DFT results

Task: estimate the BEEF-vdW result for MgSn2ZnTe4 (space group P2/m).
Answer: ΔH<sub>f</sub> -0.36 eV atom⁻¹

Task: estimate the GGA-PBEsol result for In3GaAsSb3 (space group R3m).
Answer: ΔH<sub>f</sub> -0.09 eV atom⁻¹

Q: What does RPA@r2SCAN give for ilmenite-type ZnTiO3 (space group R-3) (remark: doubtful: it includes the strain energy of another functional's geometry)?
A: The ΔH<sub>f</sub> is -2.62 eV atom⁻¹.
When it is measured, the formation enthalpy is -309.1 kcal/mol (298 K).

Task: estimate the vdW-DF2 result for Sc<sub>4</sub>IrCoPt<sub>2</sub> (space group #166) (remark: doubtful: it includes the strain energy of another functional's geometry).
Answer: ΔH<sub>f</sub> -0.98 eV atom⁻¹

Task: estimate the PET-MAD-S 1.6 (machine-learned potential) result for Sn<sub>2</sub>BiSbTe<sub>5</sub> (space group #1).
Answer: ΔH<sub>f</sub> -0.21 eV atom⁻¹

Task: estimate the r²SCAN result for CuSiP<sub>2</sub> (space group #46).
Answer: ΔH<sub>f</sub> -0.17 eV atom⁻¹

Task: estimate the BLYP result for Sr2SnSb2 (space group Immm) (remark: doubtful: it includes the strain energy of another functional's geometry).
Answer: ΔH<sub>f</sub> -0.77 eV atom⁻¹

Q: What does r²SCAN give for MgHgPb2P4 (space group I-4)?
A: The ΔH<sub>f</sub> is -0.02 eV atom⁻¹.

Task: estimate the SevenNet-l3i5 (machine-learned potential) result for Ru<sub>3</sub>PtNi<sub>2</sub> (space group #156).
Answer: ΔH<sub>f</sub> 0.07 eV atom⁻¹

Task: estimate the HSE result for ZrNi<sub>3</sub>Ge<sub>2</sub>Si<sub>2</sub> (space group #6).
Answer: ΔH<sub>f</sub> -0.40 eV atom⁻¹

Q: What does r²SCAN give for Mg<sub>3</sub>Ga<sub>2</sub>O<sub>6</sub> (space group #160)?
A: The ΔH<sub>f</sub> is -2.52 eV atom⁻¹.

Q: What does GGA-PBEsol give for Fe<sub>3</sub>Al<sub>2</sub> (space group #43)?
A: The ΔH<sub>f</sub> is -0.19 eV atom⁻¹.